Relaxed structures from a DFT study of these cases:
- HfCl4 adsorbed on a full inhibitor layer of 1-hexyne (bound by BuCCH + OH* → C6H9* + H2O; 5.0 per nm²) on amorphous HfO2 with 6.7 OH per nm²
- the reaction O-H* + HfCl4 → O-HfCl3* + HCl at a full inhibitor layer of 1-hexyne (bound by BuCCH + OH* → C6H9* + H2O; 5.0 per nm²) on amorphous HfO2 with 6.7 OH per nm²
- the reaction HfCl4 → HfCl3* + Cl* at a full inhibitor layer of 1-hexyne (bound by BuCCH + OH* → C6H9* + H2O; 5.0 per nm²) on amorphous HfO2 with 6.7 OH per nm²
- HfCl4 adsorbed on a full inhibitor layer of 1-hexyne (bound by BuCCH + OH* → C6H9* + H2O; 5.0 per nm²), less one molecule per cell, on amorphous HfO2 with 6.7 OH per nm²
- the reaction O-H* + HfCl4 → O-HfCl3* + HCl at a full inhibitor layer of 1-hexyne (bound by BuCCH + OH* → C6H9* + H2O; 5.0 per nm²), less one molecule per cell, on amorphous HfO2 with 6.7 OH per nm²
- the reaction HfCl4 → HfCl3* + Cl* at a full inhibitor layer of 1-hexyne (bound by BuCCH + OH* → C6H9* + H2O; 5.0 per nm²), less one molecule per cell, on amorphous HfO2 with 6.7 OH per nm²

They can include metastable forms and reference structures, such as a clean host or a free molecule. Learned potentials proposed many of the starting structures, and made any amorphous part.

A slab (C30H54Hf28O58), relaxed in r2SCAN+rVV10 with the first 49 atoms held:
170
Lattice="11.0452 0 0 -0.3012 10.8186 0 0 0 32.5" pbc="T T F"
H 3.936 6.808 6
O 4.147 7.473 6.655
H 0.503 1.544 7.021
H 2.618 3.776 7.005
O 1.034 0.885 7.479
O 1.971 3.436 7.627
H 6.892 8.544 7.691
O 1.544 9.102 7.869
O 9.528 8.735 8.066
Hf 3.057 7.979 8.209
H 4.377 10.627 8.22
O 2.018 6.307 8.3
O 4.565 9.685 8.312
O 6.901 8.257 8.61
Hf -0.088 9.996 8.559
O 10.165 4.413 8.75
Hf 2.333 1.742 8.914
O 4.261 1.958 8.916
Hf 1.026 4.792 8.981
H 6.879 6.044 8.958
O 9.872 0.572 9.287
O 6.962 5.309 9.578
O 7.571 2.533 9.751
Hf 8.725 8.243 9.782
O 1.72 0.124 9.932
Hf 5.617 9.168 10.042
O 1.548 3.061 10.13
Hf 8.717 4.309 10.109
O 3.958 7.954 10.117
Hf 5.618 2.347 10.356
O 9.403 6.454 10.389
O 10.53 9.066 10.431
O 5.564 0.263 10.567
Hf 8.797 1.012 10.78
O 7.66 9.826 10.836
O 0.983 5.385 10.872
O 5.046 4.194 10.951
O 6.887 7.56 10.973
O 9.74 2.813 11.216
Hf 6.206 5.764 11.69
O 1.466 8.172 11.661
Hf 0.733 10.249 11.7
Hf -0.152 6.857 11.828
Hf 0.517 3.438 11.92
O 7.726 4.499 11.956
O 4.279 2.079 12.061
O 6.846 1.814 12.203
Hf 3.387 7.977 12.179
O 5.192 9.052 12.168
O 9.975 0.184 12.256
O 1.005 1.498 12.354
O 4.183 6.123 12.36
O 2.798 10.189 12.537
Hf 5.134 0.29 12.642
O 10.284 5.032 12.595
Hf 7.374 8.706 12.747
Hf 4.05 3.945 12.821
O 9.395 8.105 12.783
O 2.08 4.033 13.168
O 6.754 6.892 13.469
O 6.682 10.468 13.502
Hf 7.485 3.157 13.576
O 5.806 4.324 13.628
O 0.438 9.914 13.724
O 0.377 6.873 13.897
Hf 10.792 1.074 13.992
O -0.034 3.159 14.223
O 2.984 8.114 14.227
O 8.861 1.753 14.259
O 4.426 0.088 14.568
Hf 10.251 5.147 14.581
Hf 10.141 8.607 14.739
O 3.876 2.786 14.824
O 8.295 4.708 14.824
Hf 2.223 10.081 14.773
O 7.926 8.761 14.85
O 6.526 1.918 15.021
H 5.751 4.927 15.014
O 1.574 1.228 15.084
Hf 1.905 3.355 15.126
Hf 7.906 0.161 15.152
O 3.225 5.217 15.246
Hf 7.475 6.674 15.354
Hf 1.898 6.835 15.364
O 9.62 10.529 15.381
O 9.487 6.835 15.602
O 0.782 5.058 15.81
O 0.929 8.605 15.847
O 5.868 5.417 15.909
Hf 4.876 1.482 15.956
O 6.495 0 16.661
H 8.049 2.246 16.795
H 10.352 3.198 16.92
C 2.997 10.54 16.942
Hf 4.199 5.049 17.024
H 6.03 9.933 17.024
O 3.054 6.859 17.101
C 6.923 7.602 17.317
H 9.212 1.007 17.406
C 2.608 3.437 17.422
C 8.722 1.968 17.608
C 5.341 2.994 17.691
H 0.453 1.031 17.825
C 9.755 3.057 17.829
C 1.812 2.618 17.873
H 3.068 7.373 17.913
H 9.252 4.012 18.002
C 3.533 10.654 18.043
C 0.802 1.808 18.517
H 8.093 1.83 18.491
C 6.894 7.952 18.49
C 5.732 3.26 18.827
C 10.691 2.713 18.984
C 4.253 5.793 19.161
H 5.488 0.22 19.257
H 1.259 1.283 19.359
H 0.072 3.616 19.428
C 4.156 10.676 19.358
H 7.301 5.283 19.598
H 7.37 10.428 19.583
H 4.232 9.637 19.705
H 10.128 2.198 19.77
H 8.792 9.426 19.763
H 8.294 3.859 19.878
C 6.933 8.338 19.888
H 3.657 1.73 20.058
C 6.187 3.531 20.174
C 3.922 6.318 20.218
C 7.781 9.588 20.154
C 7.435 4.418 20.256
H 5.914 8.492 20.263
C 3.725 0.694 20.41
H 2.701 0.321 20.513
H 7.327 7.5 20.475
H 6.389 2.57 20.664
H 5.363 4.005 20.72
H 1.359 6.694 20.838
H 9.143 6.415 21.105
H 8.414 1.257 21.38
C 3.419 6.919 21.444
H 3.479 8.013 21.369
H 9.92 0.358 21.548
H 9.881 4.89 21.576
C 7.837 9.939 21.635
H 5.462 0.934 21.658
C 7.716 4.877 21.679
C 1.964 6.508 21.733
C 4.412 0.642 21.767
C 9.063 5.578 21.805
H 0.302 8.778 21.829
C 8.887 0.419 21.902
H 1.943 5.427 21.898
H 6.908 5.543 22.005
H 6.816 10.015 22.025
H 4.128 10.424 22.127
H 8.311 9.116 22.184
H 4.045 6.642 22.303
H 7.691 4.013 22.355
H 1.913 9.273 22.35
H 3.753 2.582 22.468
C 1.028 8.702 22.643
C 3.733 1.538 22.793
H 9.221 5.966 22.813
H 2.685 1.255 22.924
C 1.361 7.241 22.929
H 8.912 0.662 22.966
H 0.447 6.724 23.236
H 0.6 9.192 23.52
H 4.219 1.477 23.768
H 2.049 7.173 23.78

A slab (C30Cl3H53Hf29O58), relaxed in r2SCAN+rVV10 with the first 49 atoms held:
173
Lattice="11.0452 0 0 -0.3012 10.8186 0 0 0 32.5" pbc="T T F"
H 3.936 6.808 6
O 4.147 7.473 6.655
H 0.503 1.544 7.021
H 2.618 3.776 7.005
O 1.034 0.885 7.479
O 1.971 3.436 7.627
H 6.892 8.544 7.691
O 1.544 9.102 7.869
O 9.528 8.735 8.066
Hf 3.057 7.979 8.209
H 4.377 10.627 8.22
O 2.018 6.307 8.3
O 4.565 9.685 8.312
O 6.901 8.257 8.61
Hf -0.088 9.996 8.559
O 10.165 4.413 8.75
Hf 2.333 1.742 8.914
O 4.261 1.958 8.916
Hf 1.026 4.792 8.981
H 6.879 6.044 8.958
O 9.872 0.572 9.287
O 6.962 5.309 9.578
O 7.571 2.533 9.751
Hf 8.725 8.243 9.782
O 1.72 0.124 9.932
Hf 5.617 9.168 10.042
O 1.548 3.061 10.13
Hf 8.717 4.309 10.109
O 3.958 7.954 10.117
Hf 5.618 2.347 10.356
O 9.403 6.454 10.389
O 10.53 9.066 10.431
O 5.564 0.263 10.567
Hf 8.797 1.012 10.78
O 7.66 9.826 10.836
O 0.983 5.385 10.872
O 5.046 4.194 10.951
O 6.887 7.56 10.973
O 9.74 2.813 11.216
Hf 6.206 5.764 11.69
O 1.466 8.172 11.661
Hf 0.733 10.249 11.7
Hf -0.152 6.857 11.828
Hf 0.517 3.438 11.92
O 7.726 4.499 11.956
O 4.279 2.079 12.061
O 6.846 1.814 12.203
Hf 3.387 7.977 12.179
O 5.192 9.052 12.168
O 9.999 0.173 12.244
O 1.02 1.491 12.358
O 4.174 6.129 12.361
Hf 5.151 0.304 12.645
O 10.285 5.032 12.605
O 2.806 10.203 12.554
Hf 7.361 8.709 12.745
Hf 4.05 3.943 12.832
O 9.385 8.108 12.771
O 2.073 4.042 13.165
O 6.743 6.897 13.469
O 6.677 10.472 13.511
Hf 7.491 3.176 13.575
O 5.808 4.331 13.623
O 0.459 9.868 13.739
O 0.356 6.896 13.902
Hf 10.8 1.058 13.993
O 8.863 1.737 14.224
O -0.035 3.13 14.217
O 2.992 8.13 14.215
O 4.437 0.118 14.589
Hf 10.229 5.139 14.589
Hf 10.098 8.582 14.717
Hf 2.269 10.095 14.727
O 3.873 2.757 14.776
O 8.273 4.694 14.843
O 7.93 8.764 14.83
O 6.549 1.947 15.017
O 1.603 1.19 15.092
Hf 1.913 3.308 15.124
H 5.668 4.962 15.098
Hf 7.923 0.167 15.152
O 3.28 5.189 15.197
Hf 1.98 6.705 15.259
O 9.62 10.512 15.343
Hf 7.427 6.685 15.365
O 9.451 6.828 15.577
O 0.804 5.025 15.735
O 5.792 5.491 15.948
O 0.951 8.539 15.937
Hf 4.927 1.546 15.954
O 6.52 0.058 16.667
H 8.342 2.274 16.807
C 3.023 10.334 16.971
Hf 4.11 5.165 17.115
O 2.78 6.934 17.127
H 6.082 9.997 17.064
H 10.395 3.743 17.152
C 6.789 7.704 17.234
H 9.776 1.343 17.361
C 2.52 3.507 17.386
C 9.048 2.114 17.629
C 5.352 3.132 17.598
C 9.719 3.443 17.961
H 8.957 4.226 18.012
Hf 1.534 8.386 17.956
C 3.603 10.663 18.011
C 1.715 3.086 18.217
C 6.872 8.031 18.413
Cl -0.061 10.174 18.362
H 8.473 1.735 18.478
Cl -0.125 6.8 18.53
C 5.863 3.355 18.698
H 5.518 0.701 19.006
H 0.566 1.561 18.99
C 4.592 0.168 19.247
C 0.769 2.619 19.197
C 10.513 3.435 19.263
C 4.135 5.599 19.269
H 8.533 9.886 19.263
H 10.762 4.459 19.545
H 8.027 4.87 19.672
H 4.587 10.032 19.698
C 7.103 8.374 19.801
H 7 10.539 19.82
H 3.709 2.018 19.906
C 6.418 3.452 20.032
C 7.742 9.754 20.005
H 9.9 3.011 20.065
C 3.763 0.979 20.248
H 1.27 2.639 20.173
H 7.059 2.568 20.164
H 7.793 7.62 20.199
Cl 2.461 8.572 20.16
H 2.743 0.586 20.269
H 6.55 5.569 20.315
C 7.219 4.711 20.39
H 6.175 8.273 20.38
C 3.822 5.66 20.452
H 5.593 3.354 20.748
H 10.03 0.648 20.862
H 1.295 5.855 21.128
C 8.333 9.91 21.399
H 8.496 1.252 21.503
H 9.351 6.078 21.543
H 9.101 9.141 21.54
C 9.25 0.467 21.606
C 4.364 0.902 21.645
H 5.431 1.153 21.606
H 1.808 4.271 21.693
H 8.455 3.724 21.85
C 7.789 4.593 21.799
C 3.334 5.779 21.81
C 1.861 5.342 21.912
H 4.004 10.684 21.995
H 3.43 6.822 22.128
C 8.542 5.84 22.24
H 7.561 9.724 22.155
H 3.718 2.865 22.292
H 7.876 6.704 22.285
H 6.971 4.388 22.501
H 3.941 5.182 22.504
H 9.698 0.567 22.597
C 3.651 1.824 22.623
H 2.59 1.571 22.693
H 0.308 7.507 22.727
H 8.982 5.712 23.23
C 1.24 5.631 23.275
H 0.299 5.077 23.353
C 0.965 7.113 23.506
H 1.882 7.705 23.483
H 4.076 1.762 23.626
H 1.89 5.239 24.066
H 0.487 7.283 24.473

A slab (C30H54Hf28O58), relaxed in r2SCAN+rVV10 with the first 49 atoms held:
170
Lattice="11.0452 0 0 -0.3012 10.8186 0 0 0 32.5" pbc="T T F"
H 3.936 6.808 6
O 4.147 7.473 6.655
H 0.503 1.544 7.021
H 2.618 3.776 7.005
O 1.034 0.885 7.479
O 1.971 3.436 7.627
H 6.892 8.544 7.691
O 1.544 9.102 7.869
O 9.528 8.735 8.066
Hf 3.057 7.979 8.209
H 4.377 10.627 8.22
O 2.018 6.307 8.3
O 4.565 9.685 8.312
O 6.901 8.257 8.61
Hf -0.088 9.996 8.559
O 10.165 4.413 8.75
Hf 2.333 1.742 8.914
O 4.261 1.958 8.916
Hf 1.026 4.792 8.981
H 6.879 6.044 8.958
O 9.872 0.572 9.287
O 6.962 5.309 9.578
O 7.571 2.533 9.751
Hf 8.725 8.243 9.782
O 1.72 0.124 9.932
Hf 5.617 9.168 10.042
O 1.548 3.061 10.13
Hf 8.717 4.309 10.109
O 3.958 7.954 10.117
Hf 5.618 2.347 10.356
O 9.403 6.454 10.389
O 10.53 9.066 10.431
O 5.564 0.263 10.567
Hf 8.797 1.012 10.78
O 7.66 9.826 10.836
O 0.983 5.385 10.872
O 5.046 4.194 10.951
O 6.887 7.56 10.973
O 9.74 2.813 11.216
Hf 6.206 5.764 11.69
O 1.466 8.172 11.661
Hf 0.733 10.249 11.7
Hf -0.152 6.857 11.828
Hf 0.517 3.438 11.92
O 7.726 4.499 11.956
O 4.279 2.079 12.061
O 6.846 1.814 12.203
Hf 3.387 7.977 12.179
O 5.192 9.052 12.168
O 9.968 0.185 12.265
O 1 1.495 12.351
O 4.183 6.123 12.361
O 2.801 10.192 12.546
Hf 5.136 0.291 12.641
O 10.287 5.033 12.598
Hf 7.378 8.701 12.743
Hf 4.047 3.947 12.815
O 9.395 8.105 12.785
O 2.078 4.03 13.156
O 6.759 6.891 13.465
O 6.684 10.465 13.487
Hf 7.487 3.159 13.58
O 5.805 4.32 13.618
O 0.439 9.91 13.726
O 0.376 6.88 13.901
Hf 10.796 1.072 13.995
O -0.032 3.158 14.229
O 2.977 8.11 14.228
O 8.868 1.76 14.282
O 4.442 0.085 14.58
Hf 10.245 5.157 14.583
Hf 10.143 8.613 14.745
O 3.875 2.789 14.833
O 8.289 4.718 14.826
Hf 2.229 10.081 14.78
O 7.923 8.765 14.854
O 6.531 1.901 15.001
H 5.733 4.962 14.972
Hf 7.904 0.156 15.134
O 1.588 1.215 15.07
Hf 1.897 3.361 15.121
O 3.197 5.205 15.232
Hf 7.473 6.683 15.357
Hf 1.892 6.837 15.377
O 9.617 10.538 15.395
O 9.488 6.844 15.605
O 0.763 5.065 15.82
O 5.838 5.462 15.861
O 0.929 8.614 15.861
Hf 4.887 1.489 15.952
O 6.57 0.049 16.709
Hf 4.196 5.025 16.999
C 3.03 10.547 16.958
O 3.081 6.865 17.094
H 6.115 9.996 17.108
C 6.871 7.539 17.343
H 10.964 1.56 17.358
C 2.555 3.446 17.419
C 5.43 3.087 17.583
C 1.694 2.618 17.71
H 3.085 7.358 17.918
C 0.692 1.66 18.129
C 3.521 10.797 18.059
H 1.172 0.678 18.184
H 10.703 7.408 18.326
C 6.331 3.059 18.417
H 9.821 5.9 18.495
C 6.549 7.812 18.494
H 8.359 3.077 18.897
H 1.17 5.544 19.076
C 10.376 6.658 19.052
C 4.088 5.549 19.178
H 5.427 0.391 19.333
H 9.504 0.589 19.255
H 10.489 2.949 19.309
C 4.348 0.207 19.4
C 7.386 3.091 19.402
C 0.038 2.044 19.463
H 3.74 2.27 19.563
H 7.381 5.227 19.663
H 9.674 7.149 19.734
H 0.275 10.092 19.667
C 0.518 6.059 19.79
H 1.621 7.905 19.87
C 6.192 8.095 19.872
H 5.132 8.368 19.917
H 6.985 10.104 19.947
C 10.223 0.912 20.018
H 7.342 2.184 20.018
H 3.929 10.098 19.974
C 3.681 1.358 20.16
H 0.813 2.313 20.188
C 3.482 5.962 20.16
H 2.621 1.127 20.288
C 7.286 4.338 20.296
H 0.181 5.291 20.498
H 6.259 7.166 20.451
H 8.09 8.876 20.521
C 7.039 9.182 20.537
C 10.744 10.533 20.484
C 1.334 7.095 20.553
H 6.286 4.384 20.739
H 9.633 1.295 20.857
H 9.344 4.268 20.91
H 10.107 9.744 20.886
C 2.609 6.505 21.188
H 0.702 0.007 21.27
H 0.721 7.553 21.34
H 5.395 1.775 21.385
C 8.356 4.341 21.377
C 4.32 1.601 21.519
H 3.804 3.696 21.614
H 8.433 6.49 21.644
H 3.131 7.277 21.766
H 2.328 5.722 21.905
H 8.244 3.446 22.003
C 6.588 9.447 21.967
H 5.523 9.704 21.963
H 4.232 0.704 22.143
H 7.573 0.679 22.1
C 3.697 2.797 22.227
C 8.293 5.589 22.247
H 2.628 2.635 22.397
H 6.674 8.52 22.546
C 7.377 10.557 22.647
H 7.322 5.67 22.743
H 8.442 10.316 22.686
H 9.066 5.58 23.019
H 4.164 2.982 23.196
H 7.034 10.728 23.669

A slab (C30Cl4H54Hf29O58), relaxed in r2SCAN+rVV10 with the first 49 atoms held:
175
Lattice="11.0452 0 0 -0.3012 10.8186 0 0 0 32.5" pbc="T T F"
H 3.936 6.808 6
O 4.147 7.473 6.655
H 0.503 1.544 7.021
H 2.618 3.776 7.005
O 1.034 0.885 7.479
O 1.971 3.436 7.627
H 6.892 8.544 7.691
O 1.544 9.102 7.869
O 9.528 8.735 8.066
Hf 3.057 7.979 8.209
H 4.377 10.627 8.22
O 2.018 6.307 8.3
O 4.565 9.685 8.312
O 6.901 8.257 8.61
Hf -0.088 9.996 8.559
O 10.165 4.413 8.75
Hf 2.333 1.742 8.914
O 4.261 1.958 8.916
Hf 1.026 4.792 8.981
H 6.879 6.044 8.958
O 9.872 0.572 9.287
O 6.962 5.309 9.578
O 7.571 2.533 9.751
Hf 8.725 8.243 9.782
O 1.72 0.124 9.932
Hf 5.617 9.168 10.042
O 1.548 3.061 10.13
Hf 8.717 4.309 10.109
O 3.958 7.954 10.117
Hf 5.618 2.347 10.356
O 9.403 6.454 10.389
O 10.53 9.066 10.431
O 5.564 0.263 10.567
Hf 8.797 1.012 10.78
O 7.66 9.826 10.836
O 0.983 5.385 10.872
O 5.046 4.194 10.951
O 6.887 7.56 10.973
O 9.74 2.813 11.216
Hf 6.206 5.764 11.69
O 1.466 8.172 11.661
Hf 0.733 10.249 11.7
Hf -0.152 6.857 11.828
Hf 0.517 3.438 11.92
O 7.726 4.499 11.956
O 4.279 2.079 12.061
O 6.846 1.814 12.203
Hf 3.387 7.977 12.179
O 5.192 9.052 12.168
O 10.03 0.152 12.222
O 1.027 1.484 12.347
O 4.151 6.131 12.363
O 2.828 10.231 12.526
Hf 5.227 0.324 12.614
O 10.335 5.02 12.706
Hf 7.372 8.711 12.74
Hf 4.047 3.931 12.775
O 9.379 8.089 12.774
O 2.116 3.954 13.14
O 6.654 6.942 13.457
O 6.73 10.488 13.487
Hf 7.494 3.194 13.58
O 5.788 4.327 13.587
O 0.495 9.855 13.769
O 0.341 6.864 13.947
Hf 10.811 1.086 13.964
O 8.892 1.771 14.078
O 0.086 3.181 14.243
O 2.937 8.211 14.243
O 4.525 0.212 14.506
O 8.204 4.9 14.639
Hf 2.387 10.212 14.638
Hf 10.086 8.617 14.726
Hf 10.177 5.035 14.787
O 7.925 8.773 14.824
O 3.945 2.774 14.859
O 1.643 1.166 15.034
H 5.675 4.893 14.975
Hf 7.948 0.231 15.127
O 6.62 1.953 15.053
Hf 2.002 3.184 15.126
O 2.922 5.12 15.286
Hf 7.306 6.738 15.35
O 9.628 10.576 15.271
Hf 1.908 6.866 15.351
O 5.724 5.427 15.839
O 9.349 6.866 15.774
Hf 4.997 1.477 16.048
O 0.619 8.316 16.123
O 0.473 5.642 16.333
O 6.547 0.025 16.649
Cl 9.615 3.3 16.687
C 3.115 10.527 16.85
Hf 4.097 4.977 17.027
O 3.216 6.914 16.986
H 6.105 9.95 17.027
C 6.412 7.726 17.121
C 2.478 3.35 17.39
Hf 10.62 7.067 17.549
C 5.385 3.09 17.619
H 0.004 1.31 17.681
C 1.697 2.499 17.82
H 3.15 7.425 17.802
Cl 9.391 9.143 17.914
C 3.276 10.477 18.068
C 6.296 7.887 18.331
C 0.791 1.54 18.406
C 6.269 2.94 18.461
H 1.327 0.604 18.582
Cl 9.213 5.805 19.005
H 8.244 3.093 19.075
C 4.054 5.391 19.18
Cl 1.221 7.544 19.223
H 9.49 0.781 19.506
C 7.263 2.849 19.499
H 10.684 3.014 19.455
C 3.313 10.385 19.515
C 0.145 2.075 19.696
H 3.287 1.688 19.828
C 6.227 8.024 19.769
H 4.033 9.621 19.824
H 2.332 10.003 19.824
H 7.314 1.816 19.864
H 6.136 10.183 19.871
H 4.934 1.182 20.097
H 5.201 7.814 20.094
H 7.747 9.524 20.067
H 0.076 10.093 20.146
H 6.852 4.82 20.244
H 6.838 7.219 20.2
C 3.893 0.883 20.254
C 10.2 1.075 20.287
C 6.7 9.366 20.335
H 0.927 2.313 20.427
C 4.01 5.585 20.388
C 6.923 3.81 20.652
C 10.541 10.649 20.883
H 5.927 3.572 21.036
H 1.409 5.297 21.048
H 9.62 1.588 21.058
H 9.787 9.955 21.262
H 8.946 3.956 21.351
H 0.451 0.094 21.718
C 3.597 0.74 21.741
C 7.951 3.775 21.771
C 3.985 5.846 21.816
H 2.523 7.433 21.764
C 6.524 9.404 21.848
H 2.565 0.395 21.86
H 0.005 7.182 21.905
H 6.547 0.727 22.01
H 3.185 2.838 22.055
C 1.461 5.595 22.1
H 4.834 6.493 22.073
H 5.489 9.135 22.095
H 7.975 2.777 22.222
H 3.928 10.774 22.17
H 8.208 0.198 22.273
H 10.349 5.629 22.344
C 2.676 6.49 22.3
H 7.151 8.626 22.299
H 4.151 4.91 22.363
H 7.669 5.823 22.411
C 3.787 2.043 22.503
H 4.831 2.367 22.48
C 0.164 6.281 22.503
C 6.862 10.758 22.453
H 1.594 4.675 22.683
C 7.644 4.817 22.838
H 6.649 4.661 23.264
H 2.784 6.738 23.362
H 3.494 1.942 23.549
H 6.694 10.774 23.531
H 0.178 6.572 23.557
H 8.367 4.785 23.655

A slab (C30Cl4H54Hf29O58), relaxed in r2SCAN+rVV10 with the first 49 atoms held:
175
Lattice="11.0452 0 0 -0.3012 10.8186 0 0 0 32.5" pbc="T T F"
H 3.936 6.808 6
O 4.147 7.473 6.655
H 0.503 1.544 7.021
H 2.618 3.776 7.005
O 1.034 0.885 7.479
O 1.971 3.436 7.627
H 6.892 8.544 7.691
O 1.544 9.102 7.869
O 9.528 8.735 8.066
Hf 3.057 7.979 8.209
H 4.377 10.627 8.22
O 2.018 6.307 8.3
O 4.565 9.685 8.312
O 6.901 8.257 8.61
Hf -0.088 9.996 8.559
O 10.165 4.413 8.75
Hf 2.333 1.742 8.914
O 4.261 1.958 8.916
Hf 1.026 4.792 8.981
H 6.879 6.044 8.958
O 9.872 0.572 9.287
O 6.962 5.309 9.578
O 7.571 2.533 9.751
Hf 8.725 8.243 9.782
O 1.72 0.124 9.932
Hf 5.617 9.168 10.042
O 1.548 3.061 10.13
Hf 8.717 4.309 10.109
O 3.958 7.954 10.117
Hf 5.618 2.347 10.356
O 9.403 6.454 10.389
O 10.53 9.066 10.431
O 5.564 0.263 10.567
Hf 8.797 1.012 10.78
O 7.66 9.826 10.836
O 0.983 5.385 10.872
O 5.046 4.194 10.951
O 6.887 7.56 10.973
O 9.74 2.813 11.216
Hf 6.206 5.764 11.69
O 1.466 8.172 11.661
Hf 0.733 10.249 11.7
Hf -0.152 6.857 11.828
Hf 0.517 3.438 11.92
O 7.726 4.499 11.956
O 4.279 2.079 12.061
O 6.846 1.814 12.203
Hf 3.387 7.977 12.179
O 5.192 9.052 12.168
O 10.03 0.154 12.221
O 1.028 1.485 12.348
O 4.153 6.13 12.362
O 2.83 10.229 12.523
Hf 5.216 0.32 12.616
O 10.339 5.018 12.711
Hf 7.37 8.709 12.741
Hf 4.049 3.932 12.774
O 9.377 8.087 12.775
O 2.118 3.95 13.136
O 6.652 6.944 13.459
O 6.725 10.488 13.488
Hf 7.5 3.198 13.574
O 5.792 4.326 13.586
O 0.489 9.853 13.763
Hf 10.814 1.087 13.963
O 0.339 6.863 13.951
O 8.898 1.776 14.076
O 2.936 8.203 14.236
O 0.088 3.182 14.257
O 4.518 0.201 14.522
O 8.207 4.912 14.631
Hf 2.372 10.197 14.641
Hf 10.086 8.614 14.727
O 3.953 2.772 14.849
Hf 10.179 5.04 14.797
O 7.925 8.775 14.826
O 1.647 1.163 15.029
H 5.677 4.898 14.969
Hf 7.955 0.232 15.12
O 6.629 1.958 15.052
Hf 2.008 3.179 15.121
O 2.92 5.117 15.283
O 9.632 10.577 15.27
Hf 7.312 6.739 15.356
Hf 1.908 6.865 15.354
O 5.725 5.43 15.835
O 9.353 6.872 15.785
Hf 5.009 1.485 16.034
O 0.626 8.329 16.114
O 0.474 5.657 16.346
O 6.571 0.026 16.65
Cl 9.589 3.329 16.693
C 3.088 10.472 16.83
Hf 4.097 4.976 17.023
O 3.229 6.916 16.981
H 6.137 9.945 17.016
C 6.453 7.696 17.165
C 2.483 3.351 17.38
H -0.016 1.321 17.647
C 5.382 3.089 17.622
Hf 10.629 7.085 17.564
C 1.691 2.498 17.786
H 3.147 7.427 17.797
Cl 9.394 9.155 17.916
C 3.548 10.589 17.966
C 0.788 1.531 18.359
C 6.324 7.79 18.382
H 1.33 0.591 18.499
C 6.254 2.849 18.456
Cl 9.261 5.81 19.048
H 8.227 2.919 19.092
C 4.036 5.361 19.179
Cl 1.262 7.612 19.196
C 4.038 10.636 19.332
H 5.131 10.726 19.32
H 10.625 2.931 19.444
C 7.235 2.684 19.498
H 9.612 0.62 19.65
H 3.919 1.9 19.748
C 0.176 2.045 19.677
H 7.255 1.638 19.83
C 6.204 7.848 19.823
H 3.814 9.66 19.783
H 5.152 8.02 20.081
H 7.006 9.85 20.066
H 0.374 10.106 20.085
H 2.647 0.787 20.232
C 3.729 0.922 20.201
H 6.425 6.845 20.207
H 0.978 2.374 20.348
H 6.848 4.641 20.289
C 10.368 0.977 20.358
C 3.976 5.572 20.384
H 8.139 8.573 20.441
C 7.092 8.868 20.545
C 6.902 3.62 20.675
C -0.178 10.61 20.88
H 1.379 5.237 20.967
H 5.903 3.383 21.054
H 9.828 1.445 21.187
H 10.213 9.856 21.32
H 8.924 3.739 21.377
H 0.835 0.105 21.65
C 4.272 0.886 21.621
H 5.362 1.021 21.604
H 2.401 7.394 21.737
C 7.929 3.546 21.792
C 3.925 5.868 21.804
H -0.113 7.041 21.822
H 3.742 2.939 22.029
C 1.404 5.514 22.026
H 4.733 6.57 22.048
C 6.701 8.97 22.014
H 5.637 9.228 22.081
H 3.792 10.714 22.056
H 7.952 2.533 22.209
H 7.773 0.154 22.305
H 10.289 5.461 22.255
C 2.58 6.452 22.265
H 4.139 4.959 22.38
C 0.076 6.146 22.421
C 3.626 1.956 22.49
H 7.645 5.571 22.496
H 6.803 7.984 22.483
H 2.554 1.775 22.596
H 1.562 4.587 22.591
H 8.575 9.702 22.825
C 7.523 9.991 22.785
C 7.623 4.553 22.893
H 6.63 4.38 23.317
H 2.655 6.69 23.332
H 4.063 1.989 23.49
H 0.072 6.435 23.477
H 8.351 4.497 23.704
H 7.167 10.102 23.811
